Compound, Case, Theory, Perpendicular kinetic energy E⊥ of GeF at 150.38 fs [eV], Perpendicular kinetic energy E⊥ of GeF at 179.8 fs [eV], Perpendicular kinetic energy E⊥ of GeF at 212.49 fs [eV]
bare p(2×2) buckled-dimer (100) surface of germanium modified by adding 9.4 fluorine atoms per square nanometer, "recoil ejection of GeF from the surface, 5.927 eV recoil along the outward surface normal applied to GeF as a unit, 2 Ge-Ge and 2 Ge-F surface bonds, Ge 1.73 Å beneath the topmost atom, 1.28 nm² supercell, T = 0 K, single MD trajectory", r2SCAN molecular dynamics, 1.43, 1.21, 1.07